First-principles data

According to HISS, YCaC4 in Cmmm has a lowest q = 0 optical phonon frequency ν_opt (minus sign if imaginary) of 104.4 cm⁻¹.

According to HSE, SnRh2Cd in Fm-3m has a lowest q = 0 optical phonon frequency ν_opt (minus sign if imaginary) of 138.2 cm⁻¹.

At the HSE level, ordered In0.2Ga0.8Sb in I-4m2 shows a lowest q = 0 optical phonon frequency ν_opt (minus sign if imaginary) of 41.36 cm⁻¹.

According to GGA-PBEsol, ordered In0.5Al0.5P in P3m1 (at 2 GPa) has a lowest q = 0 optical phonon frequency ν_opt (minus sign if imaginary) of 68.45 cm⁻¹, a Tr(κ_L)/3 at 300 K of 34.96 W/(m K), a κ_ph(300 K) perpendicular to the c axis of 39.18 W/(m K), a c-axis lattice thermal conductivity at 300 K of 26.51 W/(m K) and an average κ_L at 300 K (isotopically pure) of 35.06 W/(m K).

At the MACE-MPA-0 (machine-learned potential) level, Ag2Au3 in C2/m (at 2 GPa) shows a lowest q = 0 optical phonon frequency ν_opt (minus sign if imaginary) of 59.70 cm⁻¹.

According to optB88-vdW, hexagonal-diamond Ge in P63/mmc (+2% uniaxial strain along [1-100]) has a lowest q = 0 optical phonon frequency ν_opt (minus sign if imaginary) of 48.05 cm⁻¹.

According to r2SCAN+D3(BJ), InSiTe3 in P-31m (+2.4% biaxial strain in the (0001) plane, other dimensions held) has a lowest q = 0 optical phonon frequency ν_opt (minus sign if imaginary) of 37.21 cm⁻¹.

At the PET-MAD-S 1.6 (machine-learned potential) level, Hg3Mg3Se2S4 in Cm shows a lowest q = 0 optical phonon frequency ν_opt (minus sign if imaginary) of 26.19 cm⁻¹.